{"compound": "CoZn7Cd24O32", "space_group": "Cm, monoclinic", "method": "r²SCAN", "shear modulus [GPa]": 20, "Young's modulus [GPa]": 58}